Simulation summary

| crystal | space group | system | functional | computed Kane energy parameter of the lowest vertical band-to-band transition [eV] |
|---|---|---|---|---|
| Ba$_{2}$GaSbO$_{6}$ | Fm$\bar{3}$m | - | r²SCAN | 0.00 |
| CuI$_{7}$ | P1 | gap: HSE06, wavelength: 589, thickness: 500 | r²SCAN+rVV10 | 0.04 |
| LuGaSeS | R3m | - | r²SCAN | 1.47 |
| Hg$_{2}$W$_{2}$O$_{7}$ | P$\bar{1}$ | - | r²SCAN | 1.77 |